{"formula": "monoclinic ZrSi2 (zirconium disilicide)", "sg": "C2/c", "case": "Pb dopant on a Si site (PbSi) (next to 4 Si and 4 Zr), 1 out of 20", "xc": "DFT-PBEsol", "density of states within about 0.4 eV of the Fermi level [states/eV per atom]": 0.282}